DFT results

## CdLaAsO (P4/nmm)
perturbation theory (r²SCAN) results
high-frequency dielectric constant used as input to AMSET: 9.1

## clinopyroxene MgGeO3 (C2/c)
strained cells' stresses (r²SCAN+rVV10) results
longitudinal modulus M passed to AMSET: 234 GPa